Simulation summary

| compound | symmetry | case | theory | remark | result |
|---|---|---|---|---|---|
| a-InGaZnO4 obtained at a quenching rate of 3 K ps⁻¹ | - | O atom (bonded to 1 In and 3 Zn; 3.64 Å from the defect) at an O vacancy (charge +2; the missing O was bonded to 1 In, 1 Ga and 2 Zn; nearest metals Zn at 2.1 Å, In at 2.2 Å, Zn at 2.3 Å, Ga at 2.6 Å and Ga at 3.6 Å) | HSE06 on r2SCAN geometries | such values missed their lab check; a learned potential made the glass; includes a lasting rearrangement of the glass; the sign means little, as η is near 1 | electric quadrupole coupling constant C_Q of the O-17 nucleus 2.48 MHz |
| bare α-quartz SiO2(0001), closed by siloxane bridges | - | surface O atom (bonded to 2 Si; 0.1 Å below the surface's top heavy atom; one of 21 alike) | PBEsol ΔSCF on r2SCAN+rVV10 geometries | its lab check passed, but had no case like this | vacuum-referenced O 1s core-level binding energy calibrated against one experimental peak 538.63 eV; O 1s CLS relative to the substrate component 0.35 eV |
| reaction of adsorbed cyclo[CCH(O)CHCHCHCH] with adsorbed O to adsorbed cyclo[CCCH(O)CHCHCH] and OH on Ru(10-11) | - | - | harmonic transition-state theory on RPBE//rev-vdW-DF2 | - | log10 of the forward rate constant in s⁻¹ at 200 °C, per site at unit coverages -2.8; log10 of the forward rate constant in s⁻¹ at 300 °C, per site at unit coverages -0.1; log10 of the forward rate constant in s⁻¹ at 400 °C, per site at unit coverages 1.9; log10 of the reverse rate constant in s⁻¹ at 300 °C, per site at unit coverages 4.7 |
| monoclinic HfO2 | P21/c | interstitial Ti, charge -1, spin 1/2, about C1 symmetry, nucleus: Hf with 7 O at 2.03 to 2.25 Å, 5.15 Å from the atom with the most spin | PBEsol on HSE06 geometries | hardly checked against measurements for such a metal; the orbital term is left out, and may be large; the isotropic part lacks core polarization | ¹⁷⁷Hf Fermi contact hyperfine interaction 18.0 MHz; ¹⁷⁷Hf dipolar HFC A_dip (A∥ = A_iso + 2A_dip) 0.43 MHz |
| Ti(NMe2)4 adsorbed on Si(100)-(2×1), with one H on each dimer atom | - | coverage 0.85 per nm², intact | rev-vdW-DF2//r2SCAN+rVV10 | not checked against measurements | E_slab+ads − E_slab − E_ads,free -0.60 eV |